Simulation summary

formula & space group & system & method & remark & ΔE$_{f}$ [eV] \\
\hline
Sc$_{6}$RuP$_{2}$ & P31m & neutral Ru antisite on the P site, 27 atoms per supercell, pure elements as reference & r2SCAN+D3(BJ)-ATM & - & 2.48 \\
KMg$_{2}$Cd$_{2}$As$_{3}$ & R$\bar{3}$m & neutral K vacancy, 32 atoms per supercell, pure elements as reference & DFT-PBEsol & - & 2.22 \\
CrPtPdNi & F222 & neutral Ni antisite on the Pt site, 32 atoms per supercell, pure elements as reference & DFT-PBEsol & - & 0.71 \\
SnGeSi$_{6}$ & P3m1 & neutral Si vacancy (site 5 of 6), 32 atoms per supercell, pure elements as reference & DFT-PBEsol & - & 1.57 \\
ThCr2Si2-type BaRu$_{2}$As$_{2}$ & I4/mmm & neutral Ru antisite on the As site, 25 atoms per supercell, pure elements as reference & DFT-PBEsol & - & 4.28 \\
NbPd$_{14}$Al & P4/mmm & neutral Pd vacancy (site 4 of 5), 32 atoms per supercell, pure elements as reference & SevenNet-0 (machine-learned potential) & - & 0.92 \\
Zr$_{3}$Pt$_{2}$AuAl$_{3}$ & P31m & neutral Au antisite on the Zr site, 54 atoms per supercell, pure elements as reference & hybrid DFT (HSE06) & doubtful: it includes the strain energy of another functional's geometry & 1.79 \\
CsTiTe$_{2}$ & C2/c & neutral Te antisite on the Ti site, 32 atoms per supercell, pure elements as reference & PET-OMat-S+D3(BJ) (machine-learned potential) & - & 1.67 \\